Computed values

HSE06 gives cubic BSe (space group No. 216) (remark: doubtful: it includes the strain energy of another functional's geometry) a total-energy difference E − E_R-3m of 1256 meV/atom.